rhombohedral Y$_2$CBr$_2$ (space group R$\bar{3}$m, no. 166)
functional: r2SCAN+rVV10
vibrational free energy at 50 K: 36 meV atom⁻¹
vibrational free energy at 100 K: 32 meV atom⁻¹
vibrational free energy at 200 K: 15 meV atom⁻¹
vibrational free energy at 298 K: -14 meV atom⁻¹
vibrational free energy at 600 K: -142 meV atom⁻¹
vibrational free energy at 1000 K: -370 meV atom⁻¹